Calculated properties

Al2In6N5P3 (P1), Ge_Al center (next to 1 N), 1-in-4 replacement by LDA → mean density of states in a window of roughly ±0.4 eV centred on EF 0.096 states/eV per atom
Mg-Pt-Ni compound Mg2Pt9Ni (P4/mmm), neutral Va_Pt center (site 4 of 4), 48 atoms per supercell by PBEsol → mean density of states in a window of roughly ±0.4 eV centred on EF 0.978 states/eV per atom, spin polarization ratio near the Fermi energy -0.55 %, max. atomic spin moment ms 0.073 Bohr magnetons